## HfNbPt2Ge2 (space group Pmn21)
HSE results
remark: doubtful: it includes the strain energy of another functional's geometry
energy of mixing from HfPtGe and NbPtGe in the Pnma structure: 4.986 meV/atom